Relaxed structures from a DFT study of these cases:
- a regular Si-Si bond with added OH near the interface of nitrided SiO2 on Si(001)
- a regular Si-Si bond near the interface of nitrided SiO2 on Si(001)

They can include metastable forms and reference structures, such as a clean host or a free molecule. Learned potentials proposed many of the starting structures, and made any amorphous part.

A periodic cell (H6N9O80Si169, charge +1), relaxed in HSE06:
264
Lattice="12.1738 0 0 0 12.1738 0 0.1774 0.0424 29.7856" pbc="T T T"
O 0.74 5.754 0.159
O 4.877 9.835 0.191
O 7.217 2.59 0.339
Si 10.702 11.732 0.345
Si 1.613 0.296 0.379
Si 8.764 3.049 0.575
Si 4.025 5.379 0.574
Si 10.769 7.882 0.62
Si 6.369 10.365 0.626
Si 5.781 1.913 0.68
O 1.292 3.402 0.666
Si 3.428 9.274 0.733
Si 8.498 6.991 0.752
Si 0.074 6.337 1.576
Si 9.795 1.261 1.75
Si 1.412 2.204 1.769
Si 10.943 9.882 1.821
Si 4.857 3.663 1.916
Si 8.615 4.961 1.907
Si 3.757 7.288 1.892
Si 7.352 8.642 1.916
Si 6.103 0.035 2.015
Si 2.421 10.934 1.968
Si 11.643 1.841 3.115
Si 10.563 5.44 3.102
Si 1.839 6.756 3.137
Si 8.028 0.615 3.224
Si 6.739 4.322 3.209
Si 3.084 2.968 3.263
Si 5.56 7.916 3.252
Si 9.167 9.287 3.253
Si 0.598 10.303 3.251
Si 4.237 11.64 3.306
Si 9.859 7.328 4.447
Si 0.038 0.024 4.535
Si 7.381 2.472 4.537
Si 11.059 3.648 4.531
Si 2.433 4.883 4.491
Si 6.151 6.104 4.607
Si 1.252 8.508 4.593
Si 4.898 9.759 4.572
Si 3.703 1.244 4.695
Si 8.577 11.028 4.666
Si 5.577 1.858 5.95
Si 9.209 3.078 5.89
Si 0.667 4.276 5.916
Si 4.272 5.488 5.883
Si 8.032 6.721 5.867
Si 11.601 7.919 5.921
Si 3.087 9.133 5.929
Si 6.721 10.38 5.941
Si 1.838 0.622 5.954
Si 10.431 11.612 5.96
Si 7.378 8.533 7.247
Si 6.14 0.023 7.308
Si 9.807 1.267 7.283
Si 1.265 2.467 7.293
Si 4.918 3.687 7.272
Si 8.603 4.905 7.257
Si 0.047 6.1 7.273
Si 3.692 7.3 7.275
Si 11.021 9.754 7.284
Si 2.476 10.96 7.281
Si 7.987 0.626 8.63
Si 3.099 3.067 8.642
Si 6.754 4.309 8.611
Si 10.41 5.51 8.638
Si 1.87 6.702 8.642
Si 5.543 7.915 8.604
Si 9.183 9.151 8.628
Si 0.674 10.343 8.645
Si 4.298 11.582 8.639
Si 11.62 1.868 8.651
Si 0.065 0.014 9.97
Si 3.683 1.233 9.991
Si 7.369 2.465 9.951
Si 11.031 3.702 9.997
Si 2.502 4.894 10.017
Si 6.145 6.118 9.999
Si 9.787 7.331 9.999
Si 1.271 8.521 10.011
Si 4.915 9.736 9.97
Si 8.58 10.971 9.99
Si 5.537 1.849 11.29
Si 9.191 3.096 11.307
Si 6.736 10.352 11.323
Si 10.428 11.569 11.32
Si 1.865 0.608 11.363
Si 0.68 4.276 11.376
Si 4.323 5.541 11.384
Si 7.965 6.718 11.367
Si 11.607 7.939 11.362
Si 3.105 9.116 11.361
Si 9.846 1.264 12.603
Si 6.093 12.188 12.639
Si 1.29 2.435 12.733
Si 4.974 3.675 12.652
Si 8.579 4.878 12.715
Si 12.24 6.118 12.707
Si 7.332 8.543 12.714
Si 11.003 9.77 12.728
Si 2.457 10.928 12.704
Si 3.718 7.354 12.808
Si 7.986 0.674 13.852
Si 3.19 3.046 14.004
Si 10.421 5.486 14.044
Si 4.276 11.552 14.03
Si 11.609 1.806 14.07
Si 6.75 4.275 14.077
Si 1.841 6.72 14.124
Si 9.157 9.163 14.051
Si 0.66 10.299 14.118
Si 5.57 7.977 14.179
Si 7.34 2.372 15.328
Si 2.543 4.832 15.349
Si 8.463 11.081 15.265
Si 3.748 1.22 15.371
Si 11.063 3.691 15.422
Si 9.785 7.302 15.362
Si 6.163 6.057 15.486
Si 4.951 9.871 15.539
Si 12.252 12.135 15.459
Si 1.2 8.502 15.574
Si 5.735 1.264 16.63
Si 9.235 2.849 16.604
Si 10.235 11.729 16.618
Si 1.857 0.893 16.725
Si 0.891 3.872 16.68
Si 4.174 5.82 16.72
Si 7.929 6.981 16.717
Si 6.592 11.207 16.695
Si 3.19 8.886 16.802
H 10.846 9.463 16.835
Si 11.395 8.069 16.859
O 3.711 7.355 17.014
O 7.256 8.496 17.012
O 9.999 1.318 17.072
O 1.306 2.369 17.225
H 10.395 1.402 17.951
H 5.58 1.837 17.992
O 0.738 4.867 17.952
O 2.294 12.144 18.006
O 8.891 3.406 18.115
O 4.228 5.164 18.214
N 9.976 11.195 18.245
N 7.19 10.805 18.345
N 3.019 9.489 18.44
O 0.422 10.423 18.412
Si 7.041 9.094 18.52
Si 1.96 10.784 18.83
Si 8.404 6.666 19.013
O 5.567 8.742 19.028
Si 8.486 11.657 19.075
O 8.293 1.121 19.194
Si 11.185 7.452 19.242
Si 11.218 10.507 19.257
O 8.119 8.255 19.413
Si 8.342 2.728 19.51
Si 0.842 5.209 19.526
O 7.169 5.776 19.529
Si 4.072 8.739 19.613
Si 3.806 5.592 19.728
N 9.951 6.197 19.654
O 0.425 6.774 19.694
O 6.863 3.242 19.938
O 3.71 7.194 19.931
O 2.34 4.976 20.069
N 10.969 8.978 20.088
O 11.873 4.325 20.257
O 1.976 11.033 20.42
O 11.323 11.694 20.372
Si 6.535 4.717 20.565
O 8.748 11.187 20.6
Si 10.367 4.794 20.691
O 4.942 4.932 20.673
N 9.384 3.301 20.775
O 4.041 9.615 20.977
Si 10.081 11.676 21.42
Si 2.918 10.572 21.655
Si 10.728 8.997 21.827
O 7.327 4.997 21.947
O 9.846 0.912 22.061
O 10.506 5.331 22.226
Si 9.303 2.4 22.303
O 9.42 8.181 22.283
O 3.477 11.931 22.311
O 10.468 10.495 22.415
O 12.033 8.477 22.619
O 2.155 9.701 22.764
O 7.843 2.22 23.011
O 5.838 0.501 23.085
O 10.374 3.013 23.32
Si 7.031 5.646 23.402
Si 10.988 4.487 23.532
O 5.436 5.528 23.47
Si 4.305 0.307 23.573
O 0.418 4.433 23.622
O 7.417 7.21 23.551
Si 0.945 9.117 23.641
Si 8.717 8.165 23.756
Si 6.979 1.224 23.983
O 2.888 5.255 24.017
O 3.845 1.755 24.166
O 8.368 9.652 24.319
O 7.779 4.775 24.541
O 7.921 0.077 24.567
Si 4.365 5.433 24.645
O 1.413 7.927 24.62
O 0.369 10.298 24.564
Si 1.569 4.647 24.728
H 9.63 7.531 24.7
O 4.161 11.382 24.75
O 10.351 5.038 24.901
O 10.278 11.432 25.085
O 6.179 1.961 25.221
Si 8.721 10.998 25.169
Si 4.621 2.456 25.438
O 4.655 4.076 25.479
O 4.532 6.783 25.513
O 1.887 3.306 25.56
Si 8.963 4.641 25.647
Si 11.653 10.917 25.748
O 1.086 5.659 25.865
O 5.352 9.386 25.917
Si 0.882 7.229 25.98
Si 4.351 10.648 26.162
O 9.053 3.151 26.268
O 11.486 7.429 26.251
Si 5.257 7.859 26.484
O 0.329 12.054 26.504
O 2.973 9.997 26.727
O 8.357 10.783 26.724
O 8.7 5.659 26.849
O 6.73 7.363 26.838
N 3.777 2.054 26.907
O 11.255 9.868 26.9
Si 2.29 2.937 27.086
O 1.681 7.784 27.252
O 9.205 8.196 27.27
Si 10.802 8.4 27.34
O 4.833 11.752 27.26
O 10.798 1.512 27.494
Si 8.143 7.007 27.508
Si 9.393 2.28 27.601
O 1.156 2.016 27.729
Si 2.858 8.736 27.746
Si 12.236 0.852 27.773
H 7.269 1.359 27.814
O 4.277 7.942 27.771
N 8.234 1.061 27.869
Si 4.206 0.856 28.059
O 2.333 4.237 28.074
Si 8.445 11.564 28.14
O 11.327 8.101 28.822
O 9.528 3.321 28.852
O 9.867 11.345 28.909
O 2.948 0.437 28.99
O 5.346 1.485 29.021
O 7.956 6.778 29.08
O 7.308 10.866 29.053
H 5.109 5.627 29.201
O 2.569 9.186 29.255
N 0.211 0.121 29.358
Si 2.085 4.691 29.627

A periodic cell (H6N9O80Si169, net moment 1 μB), relaxed in HSE06:
264
Lattice="12.1738 0 0 0 12.1738 0 0.1774 0.0424 29.7856" pbc="T T T"
O 0.74 5.755 0.162
O 4.877 9.837 0.193
O 7.215 2.594 0.338
Si 1.614 0.297 0.384
Si 10.702 11.735 0.351
Si 8.762 3.052 0.58
Si 4.025 5.381 0.578
Si 10.771 7.885 0.622
Si 6.369 10.367 0.631
Si 5.781 1.915 0.682
O 1.292 3.402 0.664
Si 3.428 9.275 0.738
Si 8.498 6.994 0.754
Si 0.074 6.339 1.58
Si 9.794 1.265 1.754
Si 1.412 2.207 1.772
Si 10.943 9.885 1.824
Si 4.857 3.665 1.919
Si 8.614 4.965 1.91
Si 3.757 7.29 1.897
Si 7.353 8.644 1.92
Si 6.103 0.039 2.018
Si 2.421 10.935 1.971
Si 11.643 1.846 3.118
Si 10.563 5.443 3.107
Si 1.838 6.761 3.14
Si 8.028 0.618 3.229
Si 6.739 4.326 3.213
Si 3.083 2.972 3.266
Si 5.56 7.919 3.256
Si 9.167 9.291 3.257
Si 0.598 10.307 3.255
Si 4.237 11.644 3.308
Si 0.037 0.029 4.538
Si 7.381 2.476 4.541
Si 11.06 3.652 4.535
Si 2.433 4.887 4.495
Si 9.86 7.333 4.451
Si 6.151 6.108 4.612
Si 1.251 8.513 4.596
Si 4.898 9.764 4.575
Si 3.702 1.247 4.696
Si 8.578 11.032 4.671
Si 9.21 3.082 5.894
Si 0.668 4.28 5.92
Si 4.271 5.493 5.886
Si 8.033 6.726 5.871
Si 11.601 7.925 5.925
Si 3.087 9.141 5.931
Si 6.72 10.385 5.945
Si 1.837 0.628 5.957
Si 5.576 1.86 5.951
Si 10.431 11.618 5.965
Si 6.14 0.028 7.313
Si 9.807 1.273 7.29
Si 1.265 2.472 7.299
Si 4.914 3.688 7.27
Si 8.604 4.909 7.26
Si 0.049 6.105 7.276
Si 3.693 7.308 7.276
Si 7.381 8.539 7.251
Si 11.022 9.761 7.289
Si 2.475 10.967 7.284
Si 7.986 0.631 8.637
Si 3.099 3.072 8.648
Si 6.75 4.307 8.605
Si 10.411 5.517 8.64
Si 1.872 6.71 8.643
Si 5.543 7.921 8.605
Si 9.184 9.159 8.635
Si 4.296 11.591 8.643
Si 11.62 1.876 8.658
Si 0.674 10.353 8.651
Si 0.065 0.024 9.979
Si 3.683 1.24 10.001
Si 7.366 2.471 9.954
Si 11.031 3.712 10.002
Si 2.502 4.902 10.019
Si 6.139 6.114 9.988
Si 9.789 7.337 10.002
Si 1.272 8.529 10.011
Si 4.918 9.745 9.971
Si 8.584 10.979 10
Si 5.538 1.851 11.299
Si 9.188 3.103 11.308
Si 7.958 6.705 11.349
Si 6.737 10.357 11.329
Si 10.43 11.583 11.335
Si 1.863 0.62 11.373
Si 0.681 4.291 11.38
Si 4.325 5.542 11.385
Si 11.609 7.954 11.365
Si 3.109 9.123 11.359
Si 9.851 1.286 12.614
Si 6.112 0.022 12.654
Si 1.281 2.453 12.741
Si 4.976 3.679 12.661
Si 8.579 4.884 12.715
Si 12.239 6.135 12.712
Si 7.322 8.52 12.69
Si 11.004 9.779 12.739
Si 2.455 10.93 12.703
Si 3.719 7.358 12.805
Si 8 0.697 13.875
Si 3.186 3.056 14.009
Si 10.414 5.522 14.045
Si 9.124 9.166 14.019
Si 4.278 11.559 14.024
Si 11.597 1.869 14.086
Si 6.757 4.271 14.085
Si 1.842 6.744 14.127
Si 0.657 10.343 14.13
Si 5.57 7.976 14.177
Si 8.457 11.066 15.233
Si 3.742 1.221 15.369
Si 7.376 2.394 15.356
Si 11.048 3.754 15.446
Si 2.539 4.85 15.352
Si 9.787 7.341 15.367
Si 12.188 12.186 15.442
Si 6.168 6.058 15.488
Si 4.951 9.876 15.532
Si 1.187 8.522 15.586
H 10.868 9.715 16.365
Si 10.364 11.148 16.532
Si 5.743 1.268 16.61
Si 1.824 0.884 16.691
Si 9.272 2.845 16.667
Si 0.89 3.884 16.686
Si 4.177 5.822 16.725
Si 7.938 6.981 16.717
Si 6.6 11.208 16.673
Si 3.192 8.886 16.795
Si 11.518 7.698 16.853
O 9.99 1.393 17.049
O 3.726 7.361 17.02
O 7.247 8.488 17.016
O 1.301 2.367 17.199
H 10.653 1.437 17.744
H 5.571 1.816 17.982
O 0.802 4.816 18.008
O 2.255 12.129 17.975
O 8.84 3.482 18.135
O 4.217 5.166 18.223
N 9.992 11.11 18.24
N 7.208 10.815 18.319
N 3.032 9.493 18.436
O 0.42 10.36 18.421
Si 7.059 9.107 18.517
Si 1.949 10.772 18.811
Si 8.413 6.662 19.01
O 5.587 8.768 19.049
Si 8.53 11.667 19.021
O 8.299 1.125 19.182
Si 11.199 7.424 19.252
Si 11.217 10.463 19.269
O 8.13 8.254 19.409
Si 8.348 2.726 19.499
O 7.175 5.78 19.539
Si 0.863 5.191 19.568
Si 4.085 8.749 19.609
Si 3.816 5.598 19.741
N 9.954 6.182 19.666
O 0.436 6.754 19.737
O 3.73 7.202 19.934
O 6.87 3.232 19.967
O 2.361 4.984 20.129
N 10.981 8.94 20.115
O 11.885 4.315 20.295
O 1.98 11.047 20.401
O 11.334 11.658 20.379
Si 6.547 4.713 20.567
O 8.75 11.202 20.567
Si 10.368 4.781 20.695
O 4.956 4.938 20.683
N 9.39 3.289 20.781
O 4.033 9.616 20.982
Si 10.075 11.662 21.403
Si 2.906 10.577 21.64
Si 10.714 8.977 21.836
O 7.334 5 21.957
O 9.858 0.894 22.069
O 10.495 5.322 22.237
Si 9.312 2.383 22.296
O 9.408 8.158 22.301
O 3.465 11.931 22.314
O 10.435 10.477 22.412
O 12.008 8.466 22.661
O 2.129 9.713 22.748
O 7.852 2.206 23.016
O 5.832 0.499 23.087
O 10.373 2.999 23.329
Si 7.029 5.643 23.405
Si 10.982 4.474 23.533
O 5.433 5.518 23.475
Si 4.299 0.304 23.57
O 0.414 4.426 23.628
O 7.4 7.209 23.575
Si 0.937 9.123 23.644
Si 8.708 8.155 23.77
Si 6.979 1.219 23.98
O 2.885 5.255 24.023
O 3.84 1.752 24.168
O 8.364 9.643 24.336
O 7.906 0.067 24.579
O 7.772 4.774 24.552
Si 4.363 5.428 24.648
O 1.431 7.944 24.628
O 0.371 10.305 24.576
Si 1.563 4.647 24.729
H 9.613 7.519 24.72
O 4.157 11.382 24.753
O 10.351 5.027 24.908
O 10.273 11.433 25.093
O 6.177 1.96 25.219
Si 8.717 10.993 25.173
Si 4.62 2.453 25.437
O 4.649 4.073 25.485
O 4.534 6.778 25.518
O 1.882 3.309 25.566
Si 8.96 4.639 25.65
Si 11.65 10.922 25.754
O 1.084 5.665 25.863
O 5.352 9.385 25.917
Si 0.889 7.236 25.978
O 11.493 7.442 26.249
Si 4.351 10.648 26.162
O 9.045 3.15 26.276
Si 5.26 7.858 26.484
O 0.325 12.062 26.509
O 2.975 9.997 26.732
O 8.357 10.781 26.732
O 6.734 7.366 26.841
N 3.775 2.053 26.908
O 8.704 5.658 26.854
O 11.255 9.876 26.912
Si 2.291 2.939 27.09
O 1.686 7.78 27.258
O 9.211 8.195 27.275
Si 10.807 8.404 27.342
O 4.833 11.751 27.262
O 10.798 1.518 27.503
Si 8.146 7.008 27.51
Si 9.39 2.282 27.607
O 1.157 2.02 27.736
Si 2.862 8.734 27.75
Si 12.236 0.857 27.78
H 7.269 1.357 27.812
O 4.282 7.943 27.774
N 8.233 1.061 27.876
Si 4.205 0.856 28.061
O 2.336 4.24 28.076
Si 8.445 11.563 28.146
O 11.332 8.1 28.823
O 9.526 3.324 28.857
O 9.867 11.348 28.915
O 2.947 0.436 28.992
O 5.344 1.485 29.023
O 7.956 6.78 29.082
O 7.308 10.866 29.058
H 5.107 5.63 29.204
O 2.572 9.186 29.258
N 0.211 0.124 29.362
Si 2.086 4.693 29.631

A periodic cell (H6N9O80Si169, net moment 1 μB), relaxed in HSE06:
264
Lattice="12.1738 0 0 0 12.1738 0 0.1774 0.0424 29.7856" pbc="T T T"
O 0.738 5.751 0.159
O 4.875 9.836 0.19
O 7.216 2.59 0.334
Si 10.702 11.731 0.349
Si 1.613 0.294 0.382
Si 8.763 3.047 0.575
Si 4.023 5.378 0.576
Si 10.77 7.881 0.621
Si 6.367 10.364 0.628
Si 5.782 1.913 0.68
O 1.29 3.398 0.663
Si 3.426 9.273 0.736
Si 8.498 6.99 0.752
Si 0.073 6.335 1.578
Si 9.794 1.261 1.751
Si 1.411 2.204 1.772
Si 10.943 9.881 1.822
Si 4.856 3.663 1.917
Si 8.614 4.96 1.906
Si 3.755 7.288 1.894
Si 7.35 8.641 1.916
Si 6.102 0.036 2.016
Si 2.421 10.933 1.97
Si 11.642 1.843 3.117
Si 10.562 5.44 3.104
Si 1.837 6.757 3.138
Si 8.027 0.616 3.225
Si 6.738 4.323 3.21
Si 3.082 2.97 3.264
Si 5.559 7.917 3.254
Si 9.165 9.288 3.253
Si 0.597 10.304 3.253
Si 4.237 11.643 3.307
Si 9.855 7.33 4.446
Si 0.036 0.026 4.536
Si 7.38 2.474 4.539
Si 11.058 3.65 4.533
Si 2.431 4.885 4.494
Si 6.149 6.106 4.609
Si 1.249 8.509 4.594
Si 4.896 9.762 4.573
Si 3.702 1.247 4.696
Si 8.576 11.03 4.666
Si 9.207 3.081 5.893
Si 0.664 4.279 5.918
Si 4.271 5.491 5.886
Si 8.029 6.724 5.869
Si 11.595 7.924 5.919
Si 3.085 9.136 5.929
Si 6.719 10.384 5.941
Si 1.837 0.625 5.954
Si 5.577 1.861 5.952
Si 10.428 11.615 5.961
Si 7.377 8.538 7.248
Si 6.14 0.026 7.31
Si 9.805 1.27 7.286
Si 1.262 2.469 7.296
Si 4.918 3.69 7.273
Si 8.6 4.909 7.26
Si 12.213 6.105 7.27
Si 3.692 7.306 7.276
Si 11.017 9.758 7.285
Si 2.474 10.964 7.28
Si 7.985 0.631 8.635
Si 3.098 3.068 8.64
Si 6.751 4.314 8.616
Si 10.406 5.515 8.641
Si 1.861 6.711 8.633
Si 5.543 7.922 8.607
Si 9.179 9.158 8.631
Si 0.67 10.353 8.644
Si 4.296 11.583 8.638
Si 11.616 1.872 8.656
Si 0.059 0.019 9.977
Si 3.679 1.231 9.989
Si 7.366 2.47 9.956
Si 11.025 3.707 10
Si 2.491 4.902 10
Si 6.145 6.127 10.002
Si 9.783 7.337 10.001
Si 1.269 8.531 10.005
Si 4.919 9.744 9.977
Si 8.579 10.976 9.997
Si 5.529 1.851 11.287
Si 9.186 3.102 11.316
Si 6.737 10.365 11.337
Si 10.422 11.577 11.333
Si 1.862 0.614 11.366
Si 0.681 4.278 11.369
Si 4.303 5.558 11.363
Si 7.965 6.725 11.376
Si 11.607 7.951 11.355
Si 3.101 9.125 11.358
Si 9.84 1.272 12.618
Si 4.94 3.689 12.614
Si 6.106 0.034 12.656
Si 1.275 2.438 12.737
Si 8.574 4.884 12.726
Si 12.241 6.126 12.687
Si 7.34 8.555 12.726
Si 11 9.771 12.734
Si 2.456 10.932 12.706
Si 3.714 7.363 12.804
Si 7.988 0.703 13.89
Si 3.182 3.049 13.996
Si 6.7 4.277 14.036
Si 10.446 5.477 14.033
Si 4.279 11.56 14.029
Si 11.607 1.805 14.085
Si 1.836 6.722 14.116
Si 9.162 9.173 14.075
Si 0.66 10.3 14.122
Si 5.566 7.983 14.177
Si 7.323 2.436 15.33
Si 2.528 4.832 15.345
Si 8.505 11.108 15.284
Si 3.752 1.226 15.369
Si 11.032 3.676 15.428
Si 9.785 7.279 15.354
Si 6.154 6.052 15.464
Si 4.959 9.879 15.536
Si 12.243 12.126 15.461
Si 1.193 8.496 15.575
Si 5.745 1.276 16.619
Si 8.984 3.508 16.558
Si 1.85 0.893 16.707
Si 0.865 3.868 16.669
Si 4.17 5.82 16.706
Si 7.938 6.912 16.703
Si 6.614 11.212 16.685
Si 10.231 11.865 16.659
Si 3.192 8.886 16.792
Si 11.387 8.041 16.863
H 10.832 9.422 16.882
O 9.994 1.333 16.995
O 3.709 7.355 17.012
O 7.26 8.447 17.001
O 1.307 2.37 17.212
H 10.451 1.575 17.806
H 5.56 1.829 17.987
O 0.732 4.855 17.954
O 2.291 12.143 17.992
O 8.896 3.452 18.206
O 4.229 5.163 18.203
N 9.979 11.177 18.243
N 7.199 10.786 18.334
N 3.027 9.491 18.433
O 0.429 10.405 18.418
Si 7.054 9.07 18.495
Si 1.964 10.784 18.817
Si 8.405 6.637 19.001
O 5.577 8.732 19.024
Si 8.498 11.646 19.064
O 8.275 1.102 19.216
Si 11.182 7.426 19.24
Si 11.214 10.494 19.244
O 8.123 8.228 19.401
Si 8.342 2.701 19.532
Si 0.84 5.191 19.526
O 7.166 5.757 19.534
Si 4.081 8.733 19.599
Si 3.808 5.586 19.717
N 9.949 6.172 19.662
O 0.422 6.754 19.71
O 3.712 7.188 19.925
O 6.86 3.213 19.981
O 2.343 4.967 20.064
N 10.97 8.958 20.084
O 11.878 4.305 20.268
O 1.992 11.042 20.41
O 11.332 11.663 20.383
Si 6.532 4.699 20.566
O 8.748 11.171 20.597
Si 10.365 4.767 20.691
O 4.939 4.924 20.67
N 9.387 3.273 20.805
O 4.044 9.601 20.973
Si 10.081 11.653 21.415
Si 2.924 10.565 21.641
Si 10.728 8.979 21.815
O 7.321 4.991 21.953
O 9.849 0.879 22.088
O 10.505 5.308 22.232
Si 9.319 2.374 22.317
O 9.426 8.157 22.286
O 3.486 11.92 22.311
O 10.458 10.47 22.417
O 12.032 8.465 22.621
O 2.152 9.704 22.756
O 7.86 2.207 23.041
O 5.843 0.498 23.091
O 10.391 2.986 23.342
Si 7.032 5.642 23.401
Si 10.989 4.468 23.533
O 5.436 5.529 23.477
Si 4.309 0.3 23.571
O 0.421 4.426 23.628
O 7.417 7.205 23.561
Si 0.945 9.114 23.631
Si 8.725 8.151 23.755
Si 6.984 1.214 23.994
O 2.89 5.251 24.022
O 3.846 1.748 24.167
O 8.376 9.636 24.328
O 7.775 4.772 24.548
O 7.908 0.058 24.588
Si 4.367 5.427 24.65
O 1.421 7.929 24.617
O 0.371 10.291 24.565
Si 1.569 4.644 24.73
H 9.632 7.516 24.703
O 4.166 11.379 24.754
O 10.353 5.024 24.904
O 10.278 11.427 25.091
O 6.178 1.95 25.232
Si 8.723 10.982 25.173
Si 4.622 2.448 25.438
O 4.656 4.068 25.482
O 4.53 6.774 25.525
O 1.887 3.303 25.564
Si 8.962 4.634 25.646
Si 11.655 10.911 25.747
O 1.092 5.659 25.867
O 5.355 9.381 25.92
Si 0.889 7.229 25.974
O 11.493 7.428 26.25
Si 4.355 10.645 26.163
O 9.047 3.144 26.271
Si 5.259 7.854 26.488
O 0.331 12.05 26.505
O 2.977 9.996 26.73
O 8.364 10.767 26.731
O 6.733 7.359 26.841
N 3.775 2.048 26.907
O 8.704 5.651 26.851
O 11.261 9.865 26.904
Si 2.291 2.933 27.088
O 1.686 7.782 27.25
O 9.212 8.188 27.27
Si 10.808 8.396 27.339
O 4.835 11.748 27.264
O 10.798 1.506 27.494
Si 8.147 7.001 27.507
Si 9.392 2.273 27.601
O 1.155 2.013 27.73
Si 2.861 8.734 27.748
Si 12.237 0.848 27.773
H 7.27 1.349 27.806
O 4.282 7.942 27.777
N 8.235 1.053 27.869
Si 4.206 0.852 28.061
O 2.334 4.233 28.076
Si 8.447 11.556 28.142
O 11.331 8.096 28.822
O 9.529 3.314 28.852
O 9.868 11.341 28.913
O 2.947 0.434 28.991
O 5.344 1.484 29.022
O 7.958 6.774 29.08
O 7.308 10.862 29.055
H 5.103 5.625 29.2
O 2.568 9.185 29.256
N 0.211 0.118 29.358
Si 2.084 4.689 29.629
